Simulation summary

2H-WSe2, Zn(i), under the most favourable growth conditions for the dopant, Δμ_Zn = -0.74 eV relative to the elemental phase / r2SCAN+rVV10 with HSE06 band edges (remark: a lower state may be missing; not checked against measurements) / formation energy in the +2 charge state with the Fermi level at the valence band maximum 1.57 eV / formation energy in the +1 charge state with the Fermi level at the valence band maximum 2.04 eV / formation energy in the 0 charge state with the Fermi level at the valence band maximum 2.84 eV / defect formation energy at mid-gap 2.79 eV
WO3 (P2_1/c, no. 14), Li(i), under the most favourable growth conditions for the dopant, Δμ_Li = -2.71 eV relative to the elemental phase / r2SCAN with HSE06 band edges + a hydrogenic model with r2SCAN's band mass (remark: a lower state may be missing; not checked against measurements) / formation energy in the 0 charge state with the Fermi level at the valence band maximum 0.43 eV